First-principles data

Q: What does rev-vdW-DF2 give for the reaction Ru(cymene)(chd)* + O* → Ru(cyclo[C(C(CH3)2)CHCHC(CH3)CHCH])(chd)* + OH* on Ru(0001) (chd: 1,3-cyclohexadiene, cymene: p-cymene) (remark: this method puts whole depositions too far uphill; a bond is so stretched that an adsorbate may be little more than its pieces)?
A: The ΔE of reaction with adsorbates at infinite separation is -1.56 eV.